Simulation summary

1. splitting of surface-bound Ta(CH₃O)(NH) into surface-bound Ta(NH) and CH₃O on the nitrogen-terminated (101̄1) face of the epsilon phase of TaN: harmonic transition-state theory on RPBE//rev-vdW-DF2 base-10 logarithm of the forward reaction rate constant in s⁻¹ at 200 °C -1.3, base-10 logarithm of the forward reaction rate constant in s⁻¹ at 300 °C 1.1, base-10 logarithm of the forward reaction rate constant in s⁻¹ at 400 °C 2.7, 300 °C reverse rate constant per site at unit coverages, log10(k/s⁻¹) 8.4
2. interstitial Cl in amorphous In-Ga-Zn oxide (In:Ga:Zn = 2:1:1), charge -1, as a chloride ion, with Cl bonded to Ga at 2.56 Å, In at 2.62 Å, In at 2.66 Å: r2SCAN (remark: a learned potential made the glass) harmonic frequency of the defect's highest localized mode with the host clamped 249 cm-1, Bader partial charge on that chlorine -0.68 e